HSEsol run on orthorhombic Sr2Sn(001) slab in Pnma, t_film = 10.0 Å finished: electron affinity (EA) = 2.24 eV
rVV10 run on graphite (C) in P6_3/mmc, Be at a substitutional site (Be_{C}) (site 1 of 2), 1-in-48 replacement (remark: doubtful: the cell's symmetry or starting geometry may have kept it from a lower structure) finished: substitutional energy = 4.92 eV
SevenNet-l3i5 (machine-learned potential) run on cubic HfMnIr2 in Fm-3m, Ru substitutional on Ir (Ru_{Ir}), 1-in-16 replacement finished: substitutional energy = 0.26 eV
DFT (PBEsol) run on α-B in R-3m, Fe substituting for B (6-fold site), 1 in 48 finished: substitutional energy = 2.97 eV
vdW-DF-cx run on tetragonal Ba2MnO4 in I4/mmm (remark: not the ground state) finished: density of states within about 0.2 eV of the Fermi energy = 0.192 states/eV per atom, spin polarization near EF = 99.88 %, largest single-site spin moment (m_max) = 2.580 Bohr magnetons
DFT (PBEsol) run on tetragonal YNb2Al4 in I4/mmm, Ta substitutional on Nb (Ta_{Nb}), 1-in-8 replacement finished: substitutional energy = 0.16 eV
DFT (PBEsol) run on cubic Fr3FeF6(110) slab in Fm-3m, t_film = 10.1 Å finished: electron affinity (EA) = 3.70 eV
HSE06 hybrid DFT run on tetragonal Ba4Rh2Ag in I-42d finished: density of states within about 0.4 eV of the Fermi energy = 0.406 states/eV per atom
DFT-LDA run on hexagonal Fe6Ge2P in P-62m finished: density of states within about 0.4 eV of the Fermi energy = 0.838 states/eV per atom, spin polarization near EF = -77.99 %, largest single-site spin moment (m_max) = 2.346 Bohr magnetons
DFT (PBEsol) run on orthorhombic CaPbTi2O6 in Amm2, neutral native Ti interstitial (Ti_{i}), 40 atoms per supercell, pure elements as reference finished: ΔEf = 1.93 eV
DFT-LDA run on Hf2TiSe2Te4, neutral vacant Hf site (Va_{Hf}) in a sheet, 27 atoms per supercell, pure elements as reference (remark: doubtful: it includes the strain energy of another functional's geometry) finished: ΔEf = 4.95 eV
AM05 run on cubic Mg2Rh6C in Fm-3m, Ge substitutional on C (Ge_{C}), 1-in-4 replacement finished: density of states within about 0.4 eV of the Fermi energy = 0.880 states/eV per atom
r2SCAN+D3(BJ)-ATM run on monoclinic CuB2C8N8 in C2/m finished: largest single-site spin moment (m_max) = 0.751 Bohr magnetons
PET-OMAD-S (machine-learned potential) run on triclinic WTiMo2Te8 in P1, neutral vacant Te site (Va_{Te}) (site 2 of 8), 24 atoms per supercell, pure elements as reference (remark: doubtful: it includes the strain energy of another functional's geometry) finished: ΔEf = 2.22 eV
DFT (PBEsol) run on rhombohedral Sc2InSe in R-3m finished: bulk modulus B0 = 76 GPa
BLYP run on rhombohedral Sr2CaAl9 in R-3m, neutral vacant Al site (Va_{Al}) (site 3 of 3), supercell of 48 atoms finished: density of states within about 0.4 eV of the Fermi energy = 0.417 states/eV per atom